First-principles data

compound & space group & theory & surface energy [J/m²] \\
\hline
Se9 Te3 (10-10) & #146 & r²SCAN+rVV10 & 0.3 \\
Cr1 Hf1 O6 Sb1 (103) & #14 & r²SCAN+U & 1.5 \\